DFT results

| Formula | Space group | Case | Theory | Remark | Highest zone-center phonon [cm-1] |
|---|---|---|---|---|---|
| GaIn3B2P6 | P3m1 | - | r2SCAN | without LO-TO splitting | 746 |
| K2Cs2OAt2 | I4/mmm | lattice parameters set to Cs2Rb2OAt2 values | PBEsol | without LO-TO splitting | 273 |